Calculated properties

Calculations on Cs2MgAuAs [Cmcm] with r2SCAN meta-GGA yield a net spin moment of 0.00 μB per atom. With r2SCAN meta-GGA, we obtain for GaTi4Ge2AsO16 [Pmma] a net spin moment of 0.00 μB per atom. Calculations on the cadmium titanium selenide Cd₁₄TiSe₁₆ [P4̄2m] with r2SCAN+rVV10 yield a net spin moment of 0.00 μB per atom. Calculations on wolframite-type InVO₄ with r2SCAN meta-GGA yield a net spin moment of 0.00 μB per atom. Calculations on Zn₃(BO₃)₂ [Pnnm] with r2SCAN meta-GGA yield a net spin moment of 0.00 μB per atom. With r2SCAN meta-GGA, we obtain for Ti₂NS₂ [P3̄m1] a net spin moment of 0.00 μB per atom. Calculations on YAsS [Cmce] with r2SCAN+rVV10 yield a net spin moment of 0.00 μB per atom. Calculations on the hafnium selenide Hf₂Se₃ [Fddd] with r2SCAN+rVV10 yield a net spin moment of 0.00 μB per atom. Calculations on GeMoO₅ [C2/c] with r2SCAN+U yield a net spin moment of 0.00 μB per atom. Calculations on the Ni-Pd-Hg compound NiPd₃Hg₄ [P4/mmm] with r2SCAN meta-GGA yield a net spin moment of 0.00 μB per atom. Calculations on TiWO₂(PO₄)₂ [Pmn2₁] with r2SCAN+U yield a net spin moment of 0.00 μB per atom. Calculations on W₂MoGeSi₅ [Cmmm] with r2SCAN meta-GGA yield a net spin moment of 0.00 μB per atom. With r2SCAN meta-GGA, we obtain for the K-Mg-Bi compound KMgBi [P6₃/mmc] a net spin moment of 0.00 μB per atom. With r2SCAN+rVV10, we obtain for the silver mercury nickel fluoride Ag₂Hg₄Ni₃F₃₀ [R3̄] a net spin moment of 0.00 μB per atom. Calculations on YCuMg₂W₄O₁₆ [P2/c] with HSE06 hybrid DFT yield a net spin moment of 0.00 μB per atom. With r2SCAN+rVV10, we obtain for Sc₄Se₅S [F222] a net spin moment of 0.00 μB per atom.